| Crystal | System | Theory | Remark | Result |
|---|---|---|---|---|
| hexafluorobutadiene adsorbed on Si(100)-(2×1), with one F on each dimer atom | coverage 0.85 per nm², intact | r²SCAN+rVV10 | not checked against measurements; at best metastable, as a reacted form is lower in r2SCAN+rVV10 | electronic adsorption energy ΔE_ads, exothermic negative -0.45 eV |
| dicobalt hexacarbonyl tert-butylacetylene adsorbed on Ge(100)-(2×1), with one Cl on each dimer atom | coverage 0.78 per nm², intact | ωB97M-V//r²SCAN+rVV10 | not checked against measurements | electronic adsorption energy ΔE_ads, exothermic negative -0.70 eV |
| MoCl5 on a-Al2O3 with 7.2 F per nm² | coverage 0.90 per nm², intact | rev-vdW-DF2//r²SCAN+rVV10 | not checked against measurements; one small patch, and a learned potential made the glass; the surface is metastable, as it has a lower form; at best metastable, as a reacted form is lower in r2SCAN+rVV10 | electronic adsorption energy ΔE_ads, exothermic negative -1.24 eV |
| Al(N(CH3)2)2I adsorbed on Al/Cu-terminated η2-CuAl(001) (axes b < c < a) | - | optB88-vdW//rev-vdW-DF2 | the same calculation in rev-vdW-DF2 missed its lab check | adsorbate binding energy (negative = attractive) -3.44 eV; ΔEf (vs. Al(s), CH4(g), NH3(g), HI(g), H2(g)) -1.45 eV |